a single Al adatom on W(110) by r²SCAN+rVV10 => d_min(adatom–W) at the lowest-energy adsorption site 2.55 Å, Δz from the clean surface's topmost atom, at the most stable binding site 1.93 Å, q_Bader at the most stable adsorption site 0.82 e, magnitude of the adatom's Hirshfeld magnetic moment (spin only) at the lowest-energy site 0.00 μB
single Pt adatom on clean tetragonal W2N(001) (β-Mo2N structure) by rev-vdW-DF2 (remark: the surface is metastable, as it has a lower form) => nearest W neighbor distance in the transition-state geometry of the most favorable hop 2.38 Å, saddle-point height over the outermost atom of the clean surface, lowest-energy hopping path 1.94 Å, Bader charge at the saddle point of the lowest-barrier hop -0.63 e, abs(ms) of the adatom from Hirshfeld partitioning, saddle point of the lowest-barrier hop 0.00 μB
single Mo adatom on Ta(110) covered by one pseudomorphic W layer by r²SCAN+rVV10 (remark: the added element's arrangement is assumed) => d_min(adatom–W) at the lowest-energy adsorption site 2.43 Å, Δz from the clean surface's topmost atom, at the most stable binding site 1.34 Å, q_Bader at the most stable adsorption site -0.27 e, magnitude of the adatom's Hirshfeld magnetic moment (spin only) at the lowest-energy site 0.00 μB